Simulation summary

When a metal with a share of the trapped electrons at an O vacancy holding one H (charge -1; with two electrons trapped on metals) in amorphous InGaZnO$_{4}$ with a low mass density of 5.24 g cm⁻³ is calculated with LAK ΔSCF on r²SCAN geometries (remark: not checked against measurements; a learned potential made the glass; some sites may ionize in a larger cell; some sites include a lasting rearrangement of the glass; most sites are probably less stable than at charge +1), the In 3d ΔBE spread (1σ over the 23 selected sites that are In) is 0.38 eV.